First-principles data

According to RPBE + transition-state theory with r²SCAN vibrations, Ir (Fm-3m) (remark: the same calculation in r2SCAN missed its lab check on diffusion in compounds, but not in pure metals) has a Arrhenius activation energy at 300 °C of the net-transport (not tracer) diffusivity of Ir of 4.05 eV, a log10 of the net-transport (not tracer) diffusivity of Ir in cm²/s at 100 °C of -53.7, a log10 of the net-transport (not tracer) diffusivity of Ir in cm²/s at 300 °C of -34.6 and a log10 of the net-transport (not tracer) diffusivity of Ir in cm²/s at 400 °C of -29.3.